Simulation summary

| Formula | Symmetry | Theory | Shear modulus [GPa] | Young's modulus [GPa] |
|---|---|---|---|---|
| Ge4NbN7 | F-43m | DFT-r2SCAN | 101 | 260 |
| ZnIn$_{4}$ON$_{4}$ | R3m | r2SCAN+rVV10 | 50 | 135 |
| Dy$_{2}$MgTiO$_{6}$ | Pm | DFT-r2SCAN | 68 | 177 |
| CsHf2Zr4As3Te6 | C2/m | DFT-PBEsol | 15 | 37 |
| CeAlBO5 | C2/c | DFT-r2SCAN | 85.4 | 224 |
| RuGaAl | I4mm | DFT-r2SCAN | 126 | 309 |
| BaV4O9 | P2/c | r2SCAN+U | 53 | 132 |
| Ta$_{3}$VC$_{4}$ | Cmmm | DFT-r2SCAN | 224 | 540 |
| TaRe2Al | Fm-3m | DFT-r2SCAN | 109 | 288 |
| Mg$_{2}$HfN$_{2}$ | P$\bar{3}$m1 | r2SCAN+rVV10 | 71 | 179 |
| ScP$_{3}$O$_{9}$ | Cc | DFT-r2SCAN | 39 | 93 |
| LuMnGa | Pnma | DFT-r2SCAN | 51 | 126 |